GeAsSe (space group Pnna), boron on the selenium site (BSe) by r2SCAN+rVV10 → μ_B in the PAW sphere at defect charge state q = -2 0.29 μ_B